compound; symmetry; system; theory; remark; surface energy [J/m²]
Y2ScAlO6(211) surface; P42; -; r2SCAN; perhaps lowered by a distortion; 1.61
Zr3P(201) surface; Pnma; -; PBEsol; -; 1.95
Pd3P(111) surface; Pnma; -; r2SCAN; -; 1.24
Ta8Ni7B6(0001) surface; P-6; non-spin-polarized; r2SCAN; -; 2.06